Simulation summary

Formula & Symmetry & Functional & Magnetization M [μ_B/atom] \\
\hline
CsSbAs & #12 & r²SCAN+rVV10 & 0.00 \\